Compound	Symmetry	System	Theory	Average DOS within approximately ±0.2 eV of the Fermi level [states/eV per atom]
V5Mo3 intermetallic	P4/mmm, #123	fixed Ta5Mo3 cell	HSEsol+SOC	1.114